First-principles data

formula & system & functional & remark & increase in potential energy at t = 199 fs [eV] & increase in potential energy at t = 240.5 fs [eV] & increase in potential energy at t = 322.9 fs [eV] \\
\hline
non-crystalline SiO2 with F, in reconstructed form & one impact of a neutral 50 eV Ar atom, incident at 30° from the normal, on a line that passes 1.22 Å from F at the top and 0.88 Å from O 3.1 Å below the top, slab at 0 K, depths below the host's highest atom, negative above it & r2SCAN molecular dynamics & one trajectory, not a mean; a learned potential made the glass & 19.33 & 16.41 & 13.86 \\